We ran HSE12s on a 2D form of MgCl₂ (biaxial in-plane strain ε = +0.5%) and found that its conduction band minimum below the vacuum level is 1.78 eV.
We ran SevenNet-0 (machine-learned potential) on HfZrO₄ in Cmmm and found that its mean atomic volume is 13.0 Å³/atom.
When Pt3Cu5 in Cmmm is calculated with r²SCAN, the mean atomic volume is 13.1 Å³/atom.
When Rb₂TeO₄ in I4/mmm is calculated with r²SCAN, the elastic stiffness c13 is 26.50 GPa, the elastic stiffness c33 is 85.83 GPa, the elastic stiffness c44 is 16.43 GPa, the Voigt-Reuss-Hill Poisson ratio ν_VRH is 0.259, the aggregate compressional wave velocity V_P is 4.674 km/s and the isotropic aggregate V_S is 2.666 km/s.